Rb2HfO2(OH)2 in C2/m | r²SCAN | hole mass (along b): 1.2 m_e | hole mass (along c): 2.1 m_e